DFT results

With hybrid DFT (HSE06), we obtain for a chromium atom occupying a cobalt lattice site (CrCo) in rhombohedral NiCo3As3S5 (R3) (site fraction 1/6) a substitutional energy of 0.42 eV.
With DFT (r2SCAN), we obtain for a zirconium atom occupying a titanium lattice site (ZrTi) in tetragonal Co2IrTi (P4/mmm) (site fraction 1/8) a substitutional energy of 0.50 eV.
With MACE-MPA-0 (machine-learned potential), we obtain for a nickel atom occupying a palladium lattice site (NiPd) (site 2 of 3) in rhombohedral Pd4Zr3 (R-3) (site fraction 1/16) a substitutional energy of 0.87 eV.
Calculations on an iridium atom occupying an indium lattice site (IrIn) in pyrochlore In2Si2O7 (site fraction 1/8) with SevenNet-0 (machine-learned potential) yield a substitutional energy of 3.63 eV.